DFT-PBEsol gives Ti3ZrO8 (C222, No. 21) (under +3.6% shear between [100] and [010]) (remark: doubtful: the cells may differ in a second way, such as a distortion that only some of them made, so their differences needn't come from the stated change) an electron band mass of 0.69 m_e.

PBE+D3 gives AlGa3N4 (Pm, No. 6) (biaxially strained by -3% in the (001) plane) an electron band mass of 0.22 m_e.

DFT-PBE predicts that GaAl5As4Sb2 (P1, No. 1) (biaxially strained by +2% in the (100) plane) has an electron band mass of 0.07 m_e.

DFT-PBEsol gives PdPtRb4C4 (P-3m1, No. 164) an electron band mass of 0.35 m_e.

rev-vdW-DF2 predicts that Mo2W2Se3Te5 (P3m1, No. 156) (under +1.12% shear between [1-100] and [0001]) (remark: doubtful) has an electron band mass of 0.58 m_e.

GLLB-SC predicts that PbZrO3 (Amm2) has an electron band mass of 0.40 m_e.

DFT (LDA) predicts that Ga2CS (P3m1, No. 156) has an electron band mass of 0.38 m_e.

revPBE+D3(BJ) gives TlRbO (P4/nmm, No. 129) (remark: doubtful: it relaxed to a cell whose proportions differ from the given one's by over 8%) an electron band mass of 0.87 m_e.

LAK gives SnZrBa2O6 (P4/mmm, No. 123) (biaxially strained by +2.4% in the (110) plane) an electron band mass of 0.39 m_e.

revPBE gives a free-standing 2D crystal of Bi2ZnTe4 (biaxial in-plane strain ε = +3.6%) an electron band mass of 0.08 m_e.

PBE+SOC gives SrBaNF (R3m, No. 160) (remark: doubtful) an electron band mass of 0.68 m_e.

DFT-PBEsol predicts that WSnO5 (Cm, No. 8) (biaxially strained by +0.75% in the (001) plane) has an electron band mass of 1.63 m_e.

DFT-PBEsol predicts that Al3Ga3In2N8 (Pm, No. 6) (biaxially strained by -2% in the (001) plane) has an electron band mass of 0.19 m_e.

DFT-PBE predicts that Ga2H3P3O9 (P6_3/m, No. 176) has an electron band mass of 0.78 m_e.

DFT-PBE gives NaLiAs2F12 (R-3m) an electron band mass of 1.02 m_e.

DFT-r2SCAN gives Ti2LaLiO6 (Pmm2, No. 25) (remark: doubtful) an electron band mass of 0.84 m_e.

WC gives ZnMg3O4 (Cmmm, No. 65) (-1.6% strain applied along the [010] axis) an electron band mass of 0.30 m_e.

GFN1-xTB (tight binding) predicts that Ge5Si7 (Cm, No. 8) (remark: doubtful: the gap is so narrow that the bands may be inverted) has an electron band mass of 0.28 m_e.

DFT (LDA) predicts that LiBr (Fm-3m, No. 225) (using the LiCl cell parameters) has an electron band mass of 0.30 m_e.

DFT-PBEsol gives HfSnSi2O8 (Imm2, No. 44) an electron band mass of 0.33 m_e.

DFT (LDA) gives ZnMnBr4 (P2/m, No. 10) (remark: doubtful) an electron band mass of 0.69 m_e.

vdW-DF predicts that AlIn2PAs2 (Cm, No. 8) (+1.6% [010] uniaxial strain, lateral dimensions fixed) has an electron band mass of 0.07 m_e.

DFT-PBEsol gives InRbCs2F6 (Fm-3m, No. 225) an electron band mass of 0.50 m_e.

DFT-PBEsol gives TiMgGeO5 (Amm2, No. 38) ((010) biaxial strain, ε_∥ = +2.4%, ε_⊥ = 0) an electron band mass of 0.98 m_e.

DFT-PBEsol predicts that Zn8S5Se3 (P3m1) has an electron band mass of 0.14 m_e.

DFT (LDA) predicts that CsAsF6 (R-3, No. 148) has an electron band mass of 0.97 m_e.

PBE+D3(BJ) gives Bi4Se3Te3 (Pm, No. 6) (remark: doubtful: the k-points may have missed a band edge, or a crossing of bands) an electron band mass of 0.13 m_e.

DFT-PBEsol gives Zr3HfSe8 (Pmm2, No. 25) (remark: doubtful: the gap is so narrow that the bands may be inverted) an electron band mass of 0.50 m_e.

DFT-PBEsol predicts that NiScAs (F-43m, No. 216) has an electron band mass of 1.01 m_e.

r2SCAN+rVV10 gives Zn2SO4 (P2/c, No. 13) an electron band mass of 0.39 m_e.

GFN1-xTB (tight binding) gives ZrSi5N8 (R-3m, No. 166) (remark: doubtful) an electron band mass of 2.59 m_e.

revPBE+D3(BJ) predicts that AlInO3 (R32, No. 155) has an electron band mass of 0.26 m_e.